First-principles data

r2SCAN+rVV10 gives the reaction La-O + H2 → La-H + H-O of one molecule with one La-O bond in amorphous phase of LaAlO3 (at one 2.68 Å bond picked as typical, with the attacked La bonded to 6 O, and the leaving O to 1 Al and 3 La at angles of 92°, 100° and 141° to the bond, in the product) (remark: a learned potential made the glass; other bonds change too; the attacked bond doesn't fully break) a La–O distance for the scissile bond (attacked to departing atom) of 2.88 angstrom, an internuclear distance r between the target lanthanum and the molecule's hydrogen atom that attacks it of 2.29 angstrom, a distance between the molecule's attacking and transferred hydrogen atoms of 3.26 angstrom and a distance of the transferred hydrogen atom from the leaving oxygen atom of 0.98 angstrom.
r2SCAN+rVV10 predicts that the reaction La-O + H2 → La-H + H-O of one molecule with one La-O bond in amorphous phase of La2Si2O7 (at one 2.64 Å bond picked as typical, with the attacked La bonded to 8 O, and the leaving O to 1 Si and 3 La at angles of 94°, 98° and 113° to the bond, with the molecule beside it, before it reacts) (remark: a learned potential made the glass) has a La–O distance for the scissile bond (attacked to departing atom) of 2.62 angstrom, an internuclear distance r between the target lanthanum and the molecule's hydrogen atom that attacks it of 2.72 angstrom, a distance between the molecule's attacking and transferred hydrogen atoms of 0.75 angstrom and a distance of the transferred hydrogen atom from the leaving oxygen atom of 2.84 angstrom.